Computed values

zircon (ZrSiO4), Ge substitutional on Zr by DD-RSH-CAM (remark: the carriers may be the host's own; a charge may not be stable; a further charge may be stable) → max. stable charge state q 2 e
InAlP2 (P-4m2), Ag on Al's site by r²SCAN with HSE06 band edges (remark: a charge may not be stable) → max. stable charge state q 1 e